First-principles data

formula; symmetry; case; functional; result
Ti2Mo; I4/mmm; -; PBEsol+DMFT; "largest lasting moment of a d shell in the paramagnet 0.195 μB; largest instantaneous moment of a d shell 1.744 μB; mass enhancement of the quasiparticles 1.183"
LiCaCoH6; F-43m; biaxially strained by -1% in the (110) plane; PBEsol+DMFT; "largest lasting moment of a d shell in the paramagnet 0.000 μB; largest instantaneous moment of a d shell 1.183 μB"
Ru2CdAl3; Cmmm; -; PBEsol+DMFT; "largest lasting moment of a d shell in the paramagnet 0.070 μB; largest instantaneous moment of a d shell 1.377 μB; mass enhancement of the quasiparticles 1.115"
VCo3Al2; P4/mmm; +1.2% [001] uniaxial strain; PBEsol+DMFT; "largest lasting moment of a d shell in the paramagnet 0.445 μB; largest instantaneous moment of a d shell 1.889 μB; mass enhancement of the quasiparticles 1.627"
CsCl-type NiMn; -; -; PBEsol+DMFT; "largest lasting moment of a d shell in the paramagnet 3.637 μB; largest instantaneous moment of a d shell 3.769 μB"
Fe3Al; Fm-3m; -; PBEsol+DMFT; "largest lasting moment of a d shell in the paramagnet 2.298 μB; largest instantaneous moment of a d shell 2.599 μB"
BaNiRhP2; I-4m2; -; PBEsol+DMFT; "largest lasting moment of a d shell in the paramagnet 0.106 μB; largest instantaneous moment of a d shell 1.190 μB; mass enhancement of the quasiparticles 1.163"
cubic perovskite BaMoO3; -; -; PBEsol+DMFT; "largest lasting moment of a d shell in the paramagnet 0.610 μB; largest instantaneous moment of a d shell 1.806 μB; mass enhancement of the quasiparticles 1.617"